Simulation summary

Pd (Fm-3m), sulfur interstitial, S₂ partial pressure of 1 bar, provided no compound precipitates by r²SCAN+rVV10 on rescaled r²SCAN geometries (remark: not checked against measurements; run without spin, though r2SCAN would give the crystal moments; beyond the dilute limit, so only a formal value) -> log10 of the solubility in S atoms per host atom (100 °C) 2.1, log10 of the solubility in S atoms per host atom (400 °C) -1.2